Simulation summary

With EV93, we obtain for K2AuLiS2 (C2/m) a calculated band gap of 2.54 eV.